Compound & Space group & Theory & Result \\
\hline
MoCrBiNaO$_8$ & I$\bar{4}$, tetragonal & hybrid DFT (HSE06) & theoretical minimum direct band gap 3.15 eV; bandgap calculated with spin–orbit coupling (SOC) 2.81 eV; theoretical smallest direct gap including spin–orbit coupling (SOC) 3.03 eV \\
Rb2KCrH6 & Fm-3m & hybrid DFT (HSE06) & theoretical minimum direct band gap 5.12 eV \\
Sn$_3$PbBr$_8$ & R$\bar{3}$m, rhombohedral & hybrid DFT (HSE06) & theoretical minimum direct band gap 2.82 eV; bandgap calculated with spin–orbit coupling (SOC) 2.55 eV; theoretical smallest direct gap including spin–orbit coupling (SOC) 2.64 eV \\
AcGa$_3$B$_4$O$_{12}$ & R32, rhombohedral & hybrid DFT (HSE06) & theoretical minimum direct band gap 6.24 eV; bandgap calculated with spin–orbit coupling (SOC) 6.20 eV; theoretical smallest direct gap including spin–orbit coupling (SOC) 6.20 eV \\
indium vanadate (InVO$_4$) & Pnc2, orthorhombic & hybrid DFT (HSE06) & theoretical minimum direct band gap 3.82 eV; bandgap calculated with spin–orbit coupling (SOC) 3.69 eV \\
Nb$_2$UO$_6$ & C2/m, monoclinic & hybrid DFT (HSE06) & theoretical minimum direct band gap 1.86 eV \\
Ga$_2$SiS & I$\bar{4}$2d, tetragonal & GW (G0W0@r2SCAN) & theoretical minimum direct band gap 2.32 eV; VBM quasiparticle weight Z 0.77; quasiparticle renormalization factor Z at the CBM 0.78; bandgap calculated with spin–orbit coupling (SOC) 2.25 eV; theoretical smallest direct gap including spin–orbit coupling (SOC) 2.32 eV \\
Pu$_2$CsF$_7$ & Cmmm, orthorhombic & hybrid DFT (HSE06) & theoretical minimum direct band gap 3.89 eV \\
C$_{11}$H$_{19}$NO$_6$ & P$\bar{1}$, triclinic & hybrid DFT (HSE06) & theoretical minimum direct band gap 6.46 eV; bandgap calculated with spin–orbit coupling (SOC) 6.46 eV \\
PuPb$_2$TlBr$_8$ & P2/m, monoclinic & hybrid DFT (HSE06) & theoretical minimum direct band gap 2.84 eV \\
C$_8$H$_4$N$_2$ & P2$_1$/c, monoclinic & hybrid DFT (HSE06) & theoretical minimum direct band gap 4.11 eV; bandgap calculated with spin–orbit coupling (SOC) 4.11 eV \\
NaAsF$_4$ & P2$_1$/c, monoclinic & hybrid DFT (HSE06) & theoretical minimum direct band gap 6.74 eV; bandgap calculated with spin–orbit coupling (SOC) 6.66 eV \\
MgSrSi & P6$_3$/mmc, hexagonal & hybrid DFT (HSE06) & theoretical minimum direct band gap 0.81 eV; bandgap calculated with spin–orbit coupling (SOC) 0.27 eV \\
NaLi2TiBr6 & P1 & hybrid DFT (HSE06) & theoretical minimum direct band gap 2.57 eV \\
brackebuschite (Pb$_2$MnV$_2$O$_9$H) & - & hybrid DFT (HSE06) & theoretical minimum direct band gap 2.60 eV; bandgap calculated with spin–orbit coupling (SOC) 2.56 eV \\
CsAl(SeO4)2 & P-3 & hybrid DFT (HSE06) & theoretical minimum direct band gap 5.99 eV; bandgap calculated with spin–orbit coupling (SOC) 5.87 eV \\
NaC10NF14 & P-1 & hybrid DFT (HSE06) & theoretical minimum direct band gap 5.12 eV; bandgap calculated with spin–orbit coupling (SOC) 5.11 eV \\
GdBr3·6H2O & P2/c & r2SCAN+rVV10 & theoretical minimum direct band gap 4.32 eV \\
Bi$_3$AsTe$_6$ & R3m, rhombohedral & GW (G0W0@r2SCAN) & theoretical minimum direct band gap 0.67 eV; VBM quasiparticle weight Z 0.76; quasiparticle renormalization factor Z at the CBM 0.77 \\
NaCs$_2$Se$_2$ & C2/m, monoclinic & hybrid DFT (HSE06) & theoretical minimum direct band gap 2.13 eV; bandgap calculated with spin–orbit coupling (SOC) 2.08 eV \\
ThInNaBr$_6$ & P$\bar{3}$1c, trigonal & r2SCAN+rVV10 & theoretical minimum direct band gap 2.98 eV; bandgap calculated with spin–orbit coupling (SOC) 2.86 eV \\
OsRb$_3$Br$_2$F$_6$ & P$\bar{3}$m1, trigonal & hybrid DFT (HSE06) & theoretical minimum direct band gap 2.82 eV \\
IrHfCaO$_6$ & P$\bar{3}$1c, trigonal & DFT (r2SCAN) & theoretical minimum direct band gap 0.90 eV; bandgap calculated with spin–orbit coupling (SOC) 0.71 eV \\
C18H22N2O4 & P-1 & hybrid DFT (HSE06) & theoretical minimum direct band gap 5.37 eV; bandgap calculated with spin–orbit coupling (SOC) 5.27 eV \\